Computed values

crystal	symmetry	functional	calculated bandgap [eV]
TaNbO4	P21	HSEsol	1.04